Computed values

[r2SCAN+rVV10] orthorhombic Pca2_1 ZrO2 with La and Ga on 3.12% and 3.12% of the cation sites and compensating V_O on 1.56% of the O sites, stress-free, one quasi-random Zr30LaGaO63 cell: V/N_cation = 33.98 Å^3, mean polar displacement of the anions from their fluorite sites = 0.281 angstrom
[r2SCAN+rVV10] substrate-free HfO2 film with a thickness of 2 cation layers, cut parallel to the (001) plane of the polar Pca21 crystal, polar axis c, with 2 H2O taken up on each face per 26 Å² cell, faces named by its polarization as cut (remark: not checked against measurements; the film left that phase as it relaxed, and what it became depends on the search; sensitive to the arrangement of H): electron potential energy in vacuum outside the positive polar surface minus that outside the negative one = 0.00 eV
[PBEsol] tetragonal (P42/nmc) Hf0.5Zr0.5O2 with Ce on 12.5% of the cation sites, clamped to the polar phase's (001) plane at -2% biaxial strain, in its own lowest orientation, one quasi-random Hf14Zr14Ce4O64 cell (remark: not checked against measurements): theoretical bandgap (counting any defect levels) = 2.29 eV
[RPBE] fcc Cu(111) / Lu-terminated CrB-type LuSi(010) junction, listed from the bottom up, matched at 6:2 surface cells, strained by up to 3%, close-packed rows parallel (remark: the same calculation in r2SCAN missed its lab check; an idealized interface): work of adhesion between the lower Cu and the upper LuSi = 1.79 J/m²
[rev-vdW-DF2] AlF2I adsorbed on Al/Co-terminated CoAl(110) (remark: a pose with a barely broken bond is lower; some starts fell apart, so it may be short-lived): shortest Al-Co distance (adsorbate Al, surface Co) = 2.34 angstrom, minimum Al(ads)-Al(surf) bond distance = 2.81 angstrom, shortest F-Al distance (adsorbate F, surface Al) = 1.95 angstrom, d(Al–F) in the adsorbate = 1.81 angstrom, d(Al–I) in the adsorbate = 2.50 angstrom
[HSE06] InGaZnO4 (P2/m), Tc on Ga's site, with its cations ordered, net spin 2 μB at charge +2 and 3 μB at charge +1: (+1/+2) defect level above the top of the valence band = 2.08 eV, (+1/+2) defect level below the bottom of the conduction band = 0.94 eV
[LAK with a full core hole on r2SCAN geometries] amorphous oxide with a metal composition of In:Ga:Zn = 1:3:6, O atom (neighbours Ga at 1.79 Å (which has 4 O), Zn at 1.89 Å (4 O), Zn at 1.97 Å (5 O)), defect-free, quenched sample 2, 1 eV broadening, energy scale calibrated to ZnO's measured peak (remark: such values missed their lab check; a learned potential made the glass): O K-edge onset energy (σ = 0.25 Mb) = 532.32 eV, absorption-weighted mean photon energy ⟨E⟩ at the O K edge from 528 to 548 eV = 538.63 eV, photon energy at the only peak of the oxygen K-edge X-ray absorption spectrum = 535.5 eV
[scalar-relativistic r2SCAN] Ar + Mn system (two neutral atoms in free space), lowest electronic state found, spin-unrestricted: expectation value of the total spin-squared operator S² at r = 1.1 Å = 3.76, expectation value of the total spin-squared operator S² at r = 1.2 Å = 3.76, expectation value of the total spin-squared operator S² at r = 1.3 Å = 3.76, expectation value of the total spin-squared operator S² at r = 1.4 Å = 3.76, expectation value of the total spin-squared operator S² at r = 1.5 Å = 3.77, expectation value of the total spin-squared operator S² at r = 1.6 Å = 8.78
[HSE06 on r2SCAN geometries] amorphous In-Ga oxide (In:Ga = 3:1), O atom (bonded to 2 In and 1 Ga; 2.69 Å from the defect) at an O vacancy holding one H (charge +1; as H on metal; the missing O was bonded to 3 In and 1 Ga; nearest metals In at 2.1 Å, In at 2.4 Å, In at 2.5 Å, Ga at 3.2 Å and Ga at 3.4 Å) (remark: such values missed their lab check; a learned potential made the glass; includes a lasting rearrangement of the glass): ¹⁷O quadrupolar coupling constant C_Q = 5.96 MHz
[r2SCAN+rVV10] wurtzite GaN with Sc on 33.3% of the cation sites, with the dopants confined to every second basal plane, stress-free, Ga32Sc16N48 cell: cell length a = 3.294 angstrom, c-axis lattice parameter = 5.229 angstrom
[LAK ΔSCF on r2SCAN geometries] amorphous oxide with a metal composition of In:Ga:Zn = 10:1:1, O atom (neighbours In at 2.08 Å (which has 5 O), In at 2.11 Å (6 O), In at 2.16 Å (6 O)), defect-free, quenched sample 2 (remark: not checked against measurements; a learned potential made the glass): XPS chemical shift ΔE_b of the O 1s level relative to its mean in the defect-free film = -0.66 eV
[ωB97M-V//ωB97X-V] gaseous Mo(HCOO)Cl4: ground-state spin multiplicity = 2
[r2SCAN+rVV10] hydroxylated wurtzite ZnO(0001), with 5.6 bridging OH per nm², reaction O-ZnEt* → O-ZnH* + CH2=CH2 (β-hydride elimination; following O-H* + ZnEt2 → O-ZnEt* + C2H6; the grafted Zn is bonded to one O and one OH of the surface), 1.08 nm² cell (remark: the polar slab has an unscreened field): Bader charge on the reacting Zn atom in the transition state = 1.15 e, Bader charge on the reacting H atom in the transition state = -0.30 e
[scalar-relativistic r2SCAN] Rb + Hg system (two neutral atoms in free space), lowest electronic state found, positive if the Hg end is positive: dipole moment at a separation of 2.4 Å = 1.77 D, dipole moment at a separation of 2.6 Å = 1.39 D, dipole moment at a separation of 2.8 Å = 0.87 D, dipole moment at a separation of 3 Å = 0.39 D, dipole moment at a separation of 3.25 Å = -0.09 D, dipole moment at a separation of 3.5 Å = -0.45 D
[HSE06 + Boltzmann transport with a constant mean free path] Pt2LaB (P6_222), r2SCAN structure (remark: the same calculation in r2SCAN missed its lab check; a component's sign depends on the scattering that is assumed): weak-field ordinary Hall coefficient at 295 K with the magnetic field along the a axis = 0.143 ×10⁻¹⁰ m³/C, weak-field ordinary Hall constant at 295 K for a c-axis field (positive if hole-like) = -21.4 ×10⁻¹⁰ m³/C, direction-averaged ordinary low-field Hall coefficient R_H at 295 K (negative for electrons) = -7.04 ×10⁻¹⁰ m³/C
[RPBE//rev-vdW-DF2] the reaction Al(acac)(CH3)* → Al(acac)* + CH3* on Al/Ir-terminated IrAl(110), acac: acetylacetonate: E_a from the adsorbed reactant = 0.05 eV
[r2SCAN] MoSi2 (I4/mmm), C11b structure, under a constant hydrostatic pressure of 4 GPa, in shear on (110) along [1-11], other stresses relaxed, stress and strain counted from the hydrostatic state: shear-induced dilatation at 1.4% shear strain = 0.0 %, shear-induced dilatation at 3.5% shear strain = 0.1 %, shear-induced dilatation at 7% shear strain = 0.3 %, shear-induced dilatation at 10.5% shear strain = 0.6 %, shear-induced dilatation at 14% shear strain = 1.1 %, shear-induced dilatation at 17.5% shear strain = 1.7 %
[rev-vdW-DF2//r2SCAN+rVV10] amorphous Si3N4 with 4.3 NH2 and 4.3 NH per nm², reaction N-H* + Mo(cht)(CO)3 → N-Mo(CO)3(cht·H)* (Mo(cht)(CO)3 = tricarbonyl(cycloheptatriene)molybdenum), 1.16 nm² cell (remark: not checked against measurements; its edge-sharing tetrahedra may be unusually reactive; one patch of a glass that a learned potential made; the slab has a lower form): ΔE_r for forming the adsorbed products from the non-interacting reactants = 0.44 eV
[transition-state theory on RPBE with r2SCAN+rVV10's prefactor] a single Al adatom on Ru(0001) (remark: the same calculation in r2SCAN+rVV10 missed its lab check on barriers): per-path rate constant for hopping in the lowest-barrier direction at 25 °C = 5.2e+09 s⁻¹, per-path rate constant for hopping in the lowest-barrier direction at 100 °C = 1.9e+10 s⁻¹, per-path rate constant for hopping in the lowest-barrier direction at 250 °C = 8.8e+10 s⁻¹
[r2SCAN on HSE06 geometries] diamond cubic Si (Fd-3m), Ta_Si, charge -1, spin 1, about Td symmetry, nucleus: Si with 3 Si at 2.34 Å and 1 Ta at 2.49 Å, 2.49 Å from the atom with the most spin, mean of 4 alike: N↑ − N↓ in the atom's Voronoi cell = 0.059 electrons
[HSE06] substitutional carbon on the silicon site in the vicinity of the polar-face 4H-SiC/SiO2 interface, 0.8 Å into the 4H-SiC from interface 1, the Si face, (0001), of 4H-SiC against SiO2, at a site bonded to 3 C + 1 O (remark: one site in one model; a metastable level; includes a wider rearrangement of the stack; its depth differs with its charge; this method missed its lab check; includes rebonding): vertical +2 → +1 trap level referenced to the VBM of 4H-SiC = 1.97 eV, Franck-Condon shift in the final state of the +2 → +1 charge transition = 1.13 eV, ΔQ between the relaxed geometries of charge states +2 and +1 = 5.3 amu^½ Å
[PW6B95-D3(BJ) on a saddle from the learned potential OrbMol-v2] gas-phase reaction Si(CH3)3(N(CH3)2) + HOSiH2OSiH2OH → Si(CH3)3(OSiH2OSiH2OH) + HN(CH3)2, path: proton relay through the neighboring OH; second reactant: a molecular model of a pair of neighbouring silanols; surface modeled: silica (remark: not checked against measurements; DFT didn't confirm this saddle; the direct proton transfer may be lower): saddle-point electronic energy on the singlet PES relative to the reactant asymptote = 21.4 kJ mol⁻¹
[HSE06 on r2SCAN geometries] amorphous oxide with a metal composition of In:Ga:Zn = 1:2:1, Ga atom (bonded to 4 O; 2.83 Å from the defect) at interstitial H (charge -1; as a hydroxyl; nearest metals Ga at 2.5 Å, Ga at 2.6 Å, Zn at 2.6 Å, In at 2.8 Å and Ga at 2.8 Å) (remark: such values missed their lab check; a learned potential made the glass; it may ionize in a larger cell; metals trap two of the electrons, and in HSE06 such forms are almost never as stable as charge +1): ⁷¹Ga C_Q = 23.3 MHz
[CCSD(T)//ωB97X-D3(BJ)] the gas-phase dissociative electron attachment e⁻ + W(O)Me → WMe + O⁻ (remark: not checked against measurements): thermodynamic threshold energy at 0 K = 5.95 eV